Compound, Space group, Case, Theory, Substitution energy [eV]
tetragonal CaNi2SiAs, I4mm, "substitutional P impurity at the As site, 1 out of 5", DFT-r2SCAN, -0.49
InGa4BAs6, P-4m2, "Al substituting for In, 1 in 4", DFT-r2SCAN, -0.73